r²SCAN+U predicts that Mn3Cr2V(PO4)6 [P1] has a computed a_V (lowest direct gap) of -0.85 eV, a fractional change in magnetic moment per fractional change in volume of 0.21 and a bulk modulus of elasticity of 138 GPa.